Calculations on CsAl(CO$_3$)$_2$ (C2) with GGA-PBE yield a ρ of 2.65 g/cm^3, a decomposition energy ΔE$_d$ (compound minus competing phases) of -33 meV/atom and an energy of cohesion of 5.77 eV per atom.
Calculations on Cs$_2$LaIO$_6$ (Fm$\bar{3}$m) with GGA-PBE yield a ρ of 6.14 g/cm^3 and an energy of cohesion of 4.13 eV per atom.
With r²SCAN, we obtain for UO$_3$ (uranyl oxide) (C2/m) a ρ of 7.17 g/cm^3, a decomposition energy ΔE$_d$ (compound minus competing phases) of 14 meV/atom and an energy of cohesion of 6.72 eV per atom. Experimentally, UO3 (α, orthorhombic) has a density of 8.4 g/cm³.
With r²SCAN, we obtain for BaCd(CO$_3$)$_2$ (R$\bar{3}$) a ρ of 4.42 g/cm^3, a decomposition energy ΔE$_d$ (compound minus competing phases) of 31 meV/atom and an energy of cohesion of 5.49 eV per atom.
Calculations on LiRh (P$\bar{6}$m2) with GGA-PBE yield a ρ of 6.81 g/cm^3, a decomposition energy ΔE$_d$ (compound minus competing phases) of -92 meV/atom, an energy of cohesion of 3.85 eV per atom and a density of states at the Fermi level of 0.82 per eV per atom.
With r²SCAN, we obtain for RbPbBiF$_6$ (P3) a ρ of 7.15 g/cm^3 and an energy of cohesion of 3.93 eV per atom.
With r2SCAN+U, we obtain for Sr3Bi2Co2O9 (C2) a ρ of 6.55 g/cm^3.
Calculations on MnCoRhIr (P4/mmm) with r²SCAN yield a ρ of 12.79 g/cm^3, an energy of cohesion of 5.30 eV per atom and a density of states at the Fermi level of 0.65 per eV per atom.
With r²SCAN, we obtain for CaCd2Si2 (I4/mmm) a ρ of 4.95 g/cm^3, a decomposition energy ΔE$_d$ (compound minus competing phases) of 91 meV/atom, an energy of cohesion of 2.89 eV per atom and a density of states at the Fermi level of 0.34 per eV per atom.
Calculations on Mn8FeGe (P4/nmm) with r²SCAN yield a ρ of 6.82 g/cm^3, an energy of cohesion of 3.47 eV per atom and a density of states at the Fermi level of 0.70 per eV per atom.
With r2SCAN+D4, we obtain for IrTeCl (P3m1) a ρ of 8.18 g/cm^3 and a decomposition energy ΔE$_d$ (compound minus competing phases) of 56 meV/atom.
Calculations on MgPtSi (P$\bar{6}$2m) with r²SCAN yield a ρ of 8.62 g/cm^3, a decomposition energy ΔE$_d$ (compound minus competing phases) of 49 meV/atom, an energy of cohesion of 4.74 eV per atom and a density of states at the Fermi level of 0.31 per eV per atom.
Calculations on ordered IrSeI$_{0.5}$Br$_{0.5}$ (Pmc2$_1$) with r²SCAN yield a ρ of 8.17 g/cm^3, a decomposition energy ΔE$_d$ (compound minus competing phases) of 70 meV/atom and an energy of cohesion of 3.93 eV per atom.
Calculations on MnOsAl (P$\bar{1}$) with r²SCAN yield a ρ of 11.08 g/cm^3, an energy of cohesion of 5.34 eV per atom and a density of states at the Fermi level of 0.287 per eV per atom.
Calculations on LiCuO$_2$ (R$\bar{3}$m) with r²SCAN yield a ρ of 4.97 g/cm^3 and an energy of cohesion of 4.05 eV per atom.
Calculations on Mg$_3$Fe$_2$O$_4$(OH)$_4$ (P$\bar{3}$m1) with r2SCAN+rVV10 yield a ρ of 3.15 g/cm^3, a decomposition energy ΔE$_d$ (compound minus competing phases) of 62 meV/atom and an energy of cohesion of 4.72 eV per atom.